{"compound": "orthorhombic Ba2HfTe4", "space_group": "Pbam", "method": "r2SCAN+rVV10", "shear modulus [GPa]": 19, "Young's modulus (Y) [GPa]": 47}